Computed values

Tm2CdS4 (space group Fd-3m)
functional: r²SCAN
bulk modulus: 72 GPa

La3Ti2O7 (space group Fmmm)
functional: r2SCAN+U
net spin moment: 0.00 μB/atom

CsAuO (space group I4/mmm)
functional: r2SCAN+rVV10
shortest Au–O bond length: 2.03 Å
shortest Cs–O bond length: 2.99 Å

Rb2Cu2NpTe4 (space group C2/m)
functional: r2SCAN+rVV10 shifted to the HSE06 gap
n(589 nm) at 7° from the a axis: 1.74
refractive index at 589 nm for light polarized at 10° to b: 2.66
589 nm index of refraction with vibration direction nearly normal to (001): 2.74

Zr3NbMn8 (space group Cm)
functional: r²SCAN
stiffness coefficient c44: 83.2 GPa
stiffness coefficient c55: 72.1 GPa
stiffness coefficient c66: 79.9 GPa
stiffness coefficient c15: 6.1 GPa
stiffness coefficient c25: -4.3 GPa
stiffness coefficient c35: 8.1 GPa

ScHf5Zn6 (space group Immm)
functional: r²SCAN
per-atom electron population of the occupied Sc(3d) states: 2.2
EF-referenced center of mass of the occupied Sc 3d partial DOS: -1.65 eV
per-atom electron population of the occupied Hf(5d) states: 3.6
EF-referenced center of mass of the occupied Hf 5d partial DOS: -1.87 eV
per-atom electron population of the occupied Zn(3d) states: 9.9
EF-referenced center of mass of the occupied Zn 3d partial DOS: -7.33 eV

CaZnO2 (space group P3_121)
functional: r²SCAN
distance to the convex hull: 92 meV/atom
cohesion energy: 4.64 eV atom⁻¹
ρ: 4.15 g/cc

CuHfF6 (space group Fm-3m)
functional: r²SCAN
Cu atomic magnetic moment μ(Cu): 0.82 μB

HfZrBiP (space group P-6m2)
functional: r²SCAN
per-atom electron population of the occupied Hf(5d) states: 3.2
EF-referenced center of mass of the occupied Hf 5d partial DOS: -2.85 eV
per-atom electron population of the occupied Zr(4d) states: 3.2
EF-referenced center of mass of the occupied Zr 4d partial DOS: -2.55 eV
per-atom electron population of the occupied Bi(6s) states: 1.6
EF-referenced center of mass of the occupied Bi 6s partial DOS: -11.19 eV

BaCaMgAl (space group F-43m)
functional: r²SCAN
optical absorption per unit volume of a small spherical particle in water between 400 and 700 nm: 27 μm²/μm³
optical absorption per unit volume of a small spherical particle in water between 700 and 1350 nm: 7.0 μm²/μm³

Rh4Zn (space group I4/m)
functional: r²SCAN
Rh 4d projected DOS at the Fermi level (states/eV per Rh atom): 1.05
Zn 3d projected DOS at the Fermi level (states/eV per Zn atom): 0.025

BaRh3Ga2 (space group P6/mmm)
functional: r²SCAN
R at λ = 450 nm: 50 %
R at λ = 550 nm: 55 %
R at λ = 633 nm: 52 %
R at λ = 650 nm: 54 %